According to r²SCAN, MnSr2N2O8 (space group C2/m) has a formation energy of -1.41 eV/atom. At the PBEsol+D3 level, GaCu3CdMg (space group P63mc) (remark: doubtful: it includes the strain energy of another functional's geometry) shows a formation energy of -0.18 eV/atom. At the GGA-PBEsol level, YIn3Ge4O14 (space group R-3m) shows a formation energy of -2.00 eV/atom. According to optB88-vdW, Pd3Ti2 (space group Cmcm) (remark: doubtful: it includes the strain energy of another functional's geometry) has a formation energy of -0.61 eV/atom.